compound; symmetry; case; functional; remark; result
Mg in place of Hf paired with a vacancy of O at the 180° domain wall on (010) in polar orthorhombic (Pca21) Hf0.5Zr0.5O2; -; with the tetragonal pattern reversed and the polar layers in register, which is locally Pbca, cations ordered in planes that alternate along c, charge 0, defect at (0, 0, 0) and (0.25, -0.25, 0.25) of the non-polar parent's cell, 3-fold O site, one defect per 53 Å² of wall; PBEsol on r2SCAN+rVV10 geometries; not checked against measurements; "binding energy of the defect to the domain wall, positive for attraction 0.037 eV; absolute value of the defect energy difference between the two domains 0.000 eV"
gaseous ZnMe(NHMe); -; name: methyl(methylamido)zinc; binary-encounter-Bethe (BEB) theory on Hartree-Fock orbitals with an ωB97M-V threshold; not checked against measurements; "Maxwellian electron-impact ionization rate coefficient at Te = 2 eV 4.7e-16 m³/s; Maxwellian electron-impact ionization rate coefficient at Te = 3 eV 3e-15 m³/s; Maxwellian electron-impact ionization rate coefficient at Te = 5 eV 1.6e-14 m³/s; Maxwellian electron-impact ionization rate coefficient at Te = 10 eV 7.9e-14 m³/s"
low-cristobalite SiO2(101) (single-silanol coverage: 4.9 nm⁻²); -; gain peak (mostly the Si-H stretch of SiH3 bonded to O) in the infrared difference spectrum (after less before, reacting groups only, field normal to the surface, 20 cm-1 line width) of the step Hf-O-H* + SiH3(NiPr2) → Hf-O-SiH3* + HNiPr2 (earlier: HfCl4 binds at O-H and loses Cl as HCl, then H2O replaces the grafted group's Cl with OH, releasing HCl (three times)), 1.6 nm² cell; r2SCAN+rVV10; "such values missed their lab check in r2SCAN+rVV10; the product may have lower forms"; band position (harmonic approximation) 2218 cm^-1
Si(001)–SiO2 interface model 2; -; "Si atom (bonded to 2 O at 1.61 to 1.63 Å and 2 Si at 2.40 to 2.45 Å; 1.7 Å from the defect's centre; 1.3 Å into the Si from the interface) at a regular Si-Si bond with added S (charge 0; 1.6 Å into the Si from the interface) in a stack"; r2SCAN ΔSCF on HSE06 geometries; "atoms' shifts narrowly missed their lab check; one small model of the interface; the passivant doesn't stay bonded at the defect; the named bond stays whole, and another breaks; the frozen core made Si's shifts 12% too large in test molecules"; Si 2p core-level binding-energy shift ΔEB from the average peak position inside the pristine silicon 1.72 eV
the second transition state in the aqueous cleavage of the Si-Si bond of SiH2(OH)-SiH2SiH3 (a cluster model of silicon) by F⁻; -; "3 further explicit waters, etchant at 1 mol/L, associative path; at this point: Si-Si breaks"; B3LYP-D4/C-PCM; -; "Si–Si distance to the leaving group 3.006 Å; absolute value of the imaginary frequency 144 cm^-1"
a-Ga-Zn-O (cation ratio Ga:Zn = 1:1); -; Ga atom (bonded to 4 O at 1.79 to 1.85 Å), defect-free, quenched sample 2; HSE06 on r2SCAN geometries; "such values missed their lab check; a learned potential made the glass"; ⁷¹Ga NMR quadrupolar coupling parameter C_Q -16.7 MHz
gas-phase dissociative electron attachment e⁻ + V(OMe)3 → V(OMe)2 + OCH3⁻; -; -; r2SCAN-D4//ωB97X-D3(BJ); not checked against measurements; thermochemical onset at 0 K 2.03 eV
O monovacancy with additional H and F near the interface of amorphous InGaZnO4 capped with amorphous SiO2 (model 2); -; 6.6 Å into the amorphous InGaZnO4 from interface 1; TASK; "one site in one model; shallow levels aren't counted"; "stable charge state at the a-InGaZnO4 VBM 2 e; equilibrium defect charge in the n-type limit, EF = EC of amorphous InGaZnO4 0.00 e"
free pair of neutral iodine and barium atoms; -; lowest electronic state found, classical scattering by the repulsive part of the potential, by centre-of-mass energy; scalar-relativistic PBE0; not checked against measurements; "MTCS at 100 eV 6.78 Å²; MTCS at 300 eV 4.09 Å²; MTCS at 1000 eV 2.20 Å²; MTCS at 3000 eV 1.15 Å²"
an As dangling bond (backed by one Al, one Ga and one In) with added H near the interface of Al2O3 on As-terminated In0.5Ga0.5As(001); -; 0.8 Å into the In0.5Ga0.5As from interface 2, the lower As-terminated (001) face of In0.5Ga0.5As against Al2O3; HISS; "one site in one model; a lower structure may be missing; not checked against measurements"; energy released on binding a free H atom with the Fermi level at the bottom of the In0.5Ga0.5As conduction band 2.31 eV
bare Ru(0001) surface; -; "reaction [C2H5O]* + Ru(tmm)(CO)3 → [C2H5O]Ru(tmm)(CO)2* + CO (Ru(tmm)(CO)3 = tricarbonyl(trimethylenemethane)ruthenium) at a full inhibitor layer of ethanol (bound by EtOH → C2H5O* + ½ H2; 5.7 per nm²), 1.57 nm² cell, gas at 10 Pa"; transition-state theory on optB88-vdW//r2SCAN+rVV10; "not checked against measurements; from a constrained structure, not a true saddle; with estimated vibrations"; log10 of the first-order rate constant for reaction of the adsorbed species, in s⁻¹, at 250 °C -23.5
clean tungsten (110) versus OH-terminated amorphous SiO2 (4.1 OH/nm²); -; "initial uptake of (cyclopentadienyl)tris(dimethylamido)hafnium after the inhibitor acetylacetone (enol) (100 Pa; a full layer wherever it stays), precursor at 10 Pa"; transition-state theory on rev-vdW-DF2//r2SCAN+rVV10 (no better than guessing on published processes); "this method missed its lab check on sticking probabilities; first steps on ideal surfaces, not a film's selectivity; one patch of a glass that a learned potential made; the slab has a lower form; this approach missed its lab check on selectivity; uptake on W(110) may be too low"; "log10 of the ratio of the uptake rate on W(110) to that on SiO2 at 150 °C -30.3; log10 of the ratio of the uptake rate on W(110) to that on SiO2 at 250 °C -26.6; log10 of the ratio of the uptake rate on W(110) to that on SiO2 at 350 °C -24.0"
[WO(O2)3]²⁻(aq); -; "roughly pentagonal bipyramidal, singlet, ligand bound by 6 O; ligand, in any protonation state: peroxide"; ωB97M-V/SMD//B3LYP-D4 with no outer waters; -; "E(HOMO) -8.941 eV; lowest virtual orbital energy εL (possibly a diffuse state) 1.039 eV; solvation energy ΔE_solv in implicit solvent -863.5 kJ/mol; μ (center-of-mass origin) 2.24 D"
vacancy-compensated Gd-doped Pca2₁ Hf0.5Zr0.5O2, Gd on 6.25% of cation sites and vacancies on 1.56% of O sites; -; (001) film at -1% biaxial strain, one quasi-random Hf15Zr15Gd2O63 cell, uniform polarization reversal through the tetragonal structure; HSE06 on r2SCAN+rVV10 geometries; not checked against measurements; switching barrier Eb 45.0 meV per formula unit
Au; Fm-3m, #225; freestanding [110]-oriented nanowire, 0.73 nm in diameter,, 7 atoms per repeat, 300 K, current along the wire, by projection on atomic spheres; r2SCAN; -; proportion of the total ballistic conductance G_bal on atoms with reduced coordination 86.0 %
gaseous ZnEt2(thf)⁻; -; doublet, in loosely held pieces, anion of: diethyl(tetrahydrofuran)zinc; ωB97X-D3(BJ); the ion is at best metastable; zero-point energy EZP 6.695 eV
the gas-phase reaction SiMe3(NHMe) → SiHMe3 + HN=CH2; -; -; CCSD(T)//PBE0-D3(BJ); not checked against measurements; single-step enthalpy barrier at 298 K 340.7 kJ/mol
gas-phase reaction Hf(OMe)4 + HF → HfF(OMe)3 + MeOH; -; -; transition-state theory on PBE0-D3(BJ); "not checked against measurements; the reactants first form a complex; the barrier from the reactants' complex may be much higher; at the collision or kT/h limit"; log10(k′/s⁻¹), with k′ the pseudo-first-order rate constant at 100 Pa co-reactant and 300 °C 6.9
gaseous SiH3Ph; -; name: phenylsilane; ωB97M-V without VV10//ωB97X-D3(BJ); not checked against measurements; static isotropic electronic polarizability α_iso 14.6 Å3
reaction SiH* → H* + Si* on Si-terminated MnP-type RhSi(011) (axes b < a < c); -; -; r2SCAN+rVV10//rev-vdW-DF2; not checked against measurements; reaction energy for separately adsorbed reactants and products -0.21 eV
amorphous InGaZnO4 of low density (5.24 g/cm³); -; "Zn atom (bonded to 4 O; 2.97 Å from the defect) at an O vacancy holding two H (charge +2; as one H on metal and a hydroxyl; the missing O was bonded to 2 In and 1 Ga; nearest metals Ga at 1.8 Å, In at 2.3 Å, In at 2.4 Å, Ga at 3.2 Å and In at 3.4 Å)"; r2SCAN; "not checked against measurements; a learned potential made the glass; without the cell's charged background, about 0.2 eV higher per unit of positive charge; with the core hole its sign may differ"; "initial-state contribution to the Zn 1s binding energy shift from the average over Zn atoms in the defect-free film 0.29 eV; initial-state chemical shift of the Zn 1s XPS binding energy from the same atom's defect-free value 0.30 eV"
wurtzite InN; P63mc; vacancy on In's site, charge -3, no free-carrier scattering, 1e20 defects/cm³; PBEsol (partly with r2SCAN force constants) + T-matrix and Boltzmann transport; "the same calculation in r2SCAN missed its lab check on dopants that give free carriers; the defect's scattering is probably a little low; the host's gap nearly or wholly closes in this functional; a lower structure may have been missed; this charge state may not be the stable one"; "mode-averaged phonon-defect scattering rate at ν = 0.5 THz 0.16 ns⁻¹; mode-averaged phonon-defect scattering rate at ν = 1 THz 2.6 ns⁻¹; mode-averaged phonon-defect scattering rate at ν = 1.5 THz 15 ns⁻¹; mode-averaged phonon-defect scattering rate at ν = 2 THz 63 ns⁻¹; mode-averaged phonon-defect scattering rate at ν = 3 THz 98 ns⁻¹; mode-averaged phonon-defect scattering rate at ν = 4 THz 110 ns⁻¹"
the gas-phase dissociative ionization e⁻ + Ir(CO)(NO) → Ir(CO)⁺ + NO + 2 e⁻; -; -; r2SCAN-D4//ωB97X-D3(BJ); not checked against measurements; thermochemical onset at 0 K 11.76 eV
amorphous SiO2 on β-Ga2O3(010); -; "Ga atom (bonded to 4 O at 1.83 to 1.85 Å; 5.4 Å into the β-Ga2O3 from the interface) in a stack"; r2SCAN ΔSCF on HSE06 geometries; "atoms' shifts narrowly missed their lab check; one small model of the interface"; shift in the gallium 2p binding energy from its average in the interior of the beta-Ga2O3 0.03 eV
bare W(110) surface; -; "reaction [C3H9O3Si]* + Hf(NMe2)4 → NMe2* + [C3H9O3Si]Hf(NMe2)3* (Hf(NMe2)4 = tetrakis(dimethylamido)hafnium) at a full inhibitor layer of trimethoxy(phenyl)silane (bound by SiPh(OMe)3 → SiC9H13O3* + ½ H2; 1.3 per nm²), 1.48 nm² cell"; rev-vdW-DF2//r2SCAN+rVV10; not checked against measurements; reaction energy to the adsorbed products, relative to the separated reactants -1.12 eV
Co; P63/mmc, #194; (0001) cleavage through a layer of interstitial H, 4.78 H per nm² or 1 per 4 primitive cells of the plane, neutral cell, cut between atomic planes 1.98 Å apart, with H in the crystal before cleaving; PBEsol; -; "q_Bader(H) -0.26 e; shortest hydrogen-cobalt distance 1.768 Å; local magnetic moment on H 0.02 μB; sheet-normal dilatation 0.04 Å"
the aqueous cleavage of the Si-O bond of Si(OH)-O at a corner of the cage Si4O6, whose other corners bear H (a cluster model of SiO2) by OH⁻; -; 3 further explicit waters, etchant at 1 mol/L, an alternative to the lowest path found, associative path; ωB97M-V/C-PCM//B3LYP-D4; this method missed its lab check; largest free energy barrier at 25 °C measured from the reactants or any preceding minimum 64.6 kJ/mol
AlAs; F-43m, #216; boron on an aluminum site at an antiphase domain boundary lying on (110), after sliding sideways from the ideal structure, charge 0; HSE06 on r2SCAN geometries; "not checked against measurements; the reference site may not be converged"; segregation energy at the site closest to the fault plane (negative = bound) -0.711 eV
NbSi2; P6222, #180; random substitution of silicon by niobium, 12.2 per 100 lattice sites, or 18% of the Si sites; PBEsol; -; "shortest Nb–Nb distance 2.61 Å; minimum interatomic distance r_min for Nb-Si pairs 2.48 Å; shortest Si–Si distance 2.45 Å"
CuAl2; I4/mcm, #140; vacancy-assisted W migration, on Al's site, paired with a vacancy of Al; r2SCAN; "not checked against measurements; activation energies built on it missed their lab check"; "migration barrier within the (110) plane 1.30 eV; upper bound on the migration barrier for three-dimensional diffusion 3.07 eV; maximum saddle-point energy of the dopant-moving jumps, with the lowest dopant–vacancy pair as zero 1.30 eV"
gas-phase ion-pair dissociation e⁻ + PO2Cl → POCl⁺ + O⁻ + e⁻; -; -; B2GP-PLYP-D3(BJ)//ωB97X-D3(BJ); not checked against measurements; thermochemical onset at 0 K 14.40 eV
second transition state (TS2) in the mechanism by which HCl cleaves the Ga–Sb bond of Ga(OH)2(H2O)-SbH2 (a cluster representing GaSb) in water; -; "3 further explicit waters, etchant at 1 mol/L, its parts already together, a path on which the metal first binds the new group; at this point: 2 H transfers"; ωB97M-V/SMD//B3LYP-D4; -; "WBI of the Ga–Sb bond to the leaving group 0.81; intrinsic atomic orbital (IAO) charge on the Ga center 0.93 e; IAO charge q(Sb) of the leaving atom 0.43 e"